{"compound": "TiSi2-type titanium digermanide", "method": "DFT-r2SCAN", "resistivity–mean free path product along the worst axis [×10⁻¹⁶ Ω m²]": 15.4}
{"compound": "rhombohedral Ag6BiBr12", "space_group": "R-3", "method": "r²SCAN+rVV10", "resistivity–mean free path product along the worst axis [×10⁻¹⁶ Ω m²]": 713}
{"compound": "orthorhombic Ta2NbC3", "space_group": "Immm", "method": "DFT-r2SCAN", "resistivity–mean free path product along the worst axis [×10⁻¹⁶ Ω m²]": 9.31}
{"compound": "orthorhombic Ca2Ni3B6", "space_group": "Cmmm", "method": "DFT-r2SCAN", "resistivity–mean free path product along the worst axis [×10⁻¹⁶ Ω m²]": 25.3}
{"compound": "orthorhombic LaNiGa2", "space_group": "Cmmm", "method": "DFT-r2SCAN", "resistivity–mean free path product along the worst axis [×10⁻¹⁶ Ω m²]": 51.9}
{"compound": "tetragonal Ta5W3", "space_group": "P4/mmm", "method": "DFT-r2SCAN", "resistivity–mean free path product along the worst axis [×10⁻¹⁶ Ω m²]": 11.6}
{"compound": "tetragonal V5CrFe2", "space_group": "I4/mmm", "method": "DFT-r2SCAN", "resistivity–mean free path product along the worst axis [×10⁻¹⁶ Ω m²]": 12.6, "degree of transport spin polarisation [%]": -24}
{"compound": "orthorhombic Sc3HfIn4", "space_group": "Pmma", "method": "DFT-r2SCAN", "resistivity–mean free path product along the worst axis [×10⁻¹⁶ Ω m²]": 31.9, "degree of transport spin polarisation [%]": -26}
{"compound": "tetragonal Ta3BC2", "space_group": "I4/mmm", "method": "DFT-r2SCAN", "resistivity–mean free path product along the worst axis [×10⁻¹⁶ Ω m²]": 9.26}
{"compound": "BaMg11Al", "space_group": "C2/m", "method": "DFT-r2SCAN", "resistivity–mean free path product along the worst axis [×10⁻¹⁶ Ω m²]": 27.0}
{"compound": "MnTi2Te6", "space_group": "P-3m1", "method": "r²SCAN+rVV10", "resistivity–mean free path product along the worst axis [×10⁻¹⁶ Ω m²]": 90.0, "degree of transport spin polarisation [%]": 28}
{"compound": "SrMgGa2Al2", "space_group": "P-3m1", "method": "DFT-r2SCAN", "resistivity–mean free path product along the worst axis [×10⁻¹⁶ Ω m²]": 19.3}
{"compound": "rhombohedral MnCo3Si4", "space_group": "R3", "method": "DFT-r2SCAN", "resistivity–mean free path product along the worst axis [×10⁻¹⁶ Ω m²]": 611, "degree of transport spin polarisation [%]": 96}
{"compound": "Sc6Ir5Zn", "space_group": "Immm", "method": "DFT-r2SCAN", "resistivity–mean free path product along the worst axis [×10⁻¹⁶ Ω m²]": 27.2}
{"compound": "orthorhombic MgNiSn2", "space_group": "Cmmm", "method": "DFT-r2SCAN", "resistivity–mean free path product along the worst axis [×10⁻¹⁶ Ω m²]": 27.6}
{"compound": "Pd5AuP", "space_group": "P4/mmm", "method": "DFT-r2SCAN", "resistivity–mean free path product along the worst axis [×10⁻¹⁶ Ω m²]": 14.8}
{"compound": "monoclinic Ca2HfRuO6", "space_group": "P2_1/c", "method": "DFT-r2SCAN", "resistivity–mean free path product along the worst axis [×10⁻¹⁶ Ω m²]": 469, "degree of transport spin polarisation [%]": -100}
{"compound": "CaMg5Sn6", "space_group": "C2/m", "method": "DFT-r2SCAN", "resistivity–mean free path product along the worst axis [×10⁻¹⁶ Ω m²]": 86.1}
{"compound": "monoclinic Mg2PdSi2", "space_group": "C2/m", "method": "DFT-r2SCAN", "resistivity–mean free path product along the worst axis [×10⁻¹⁶ Ω m²]": 26.6}
{"compound": "La6CoNi2", "space_group": "P21/c", "method": "DFT-r2SCAN", "resistivity–mean free path product along the worst axis [×10⁻¹⁶ Ω m²]": 36.0}
{"compound": "LaSi3", "space_group": "P63/mmc", "method": "DFT-r2SCAN", "resistivity–mean free path product along the worst axis [×10⁻¹⁶ Ω m²]": 25.1}
{"compound": "monoclinic CoRhPd4", "space_group": "C2/m", "method": "DFT-r2SCAN", "resistivity–mean free path product along the worst axis [×10⁻¹⁶ Ω m²]": 15.3, "degree of transport spin polarisation [%]": 46}
{"compound": "Zr8Te2S", "space_group": "C2/m", "method": "DFT-r2SCAN", "resistivity–mean free path product along the worst axis [×10⁻¹⁶ Ω m²]": 37.2}
{"compound": "Sc4Pt2Zn5", "space_group": "P2/m", "method": "DFT-r2SCAN", "resistivity–mean free path product along the worst axis [×10⁻¹⁶ Ω m²]": 19.0}